Simulation summary

We ran DD-PBE0 on HSE06 geometries on Zr on Hf's site next to interstitial Cu in monoclinic HfO2 [P21/c] (charge +2, spin 1/2, about C1 symmetry, nucleus: Cu with 4 O at 1.90 to 1.91 Å and 2 Hf at 2.55 Å, part of the defect and with the most spin) (remark: transition-metal guests' couplings missed their lab check; the orbital term is left out, and may be large) and found that its axial ⁶³Cu hyperfine coupling b (A∥ = a + 2b) is -252 MHz.